First-principles data

Formula & Case & Theory & Remark & q$_B$(reacting O, TS) from Bader charge analysis [e] & q$_B$(reacting Ru, TS) from Bader charge analysis [e] \\
\hline
methylated amorphous SiO$_2$ with 2.8 Si-CH$_3$/nm² and 1.4 OH/nm² (model of SiOCH) & reaction Ru(C6H6)(chd) → Ru(C6H6)* + chd (with further changes of bonds; Ru(C6H6)(chd) = (benzene)(1,3-cyclohexadiene)ruthenium), 1.45 nm² periodic slab model & r²SCAN+rVV10 & one patch of a glass that a learned potential made; other bonds change too; the slab may have a lower form & -1.42 & 0.70 \\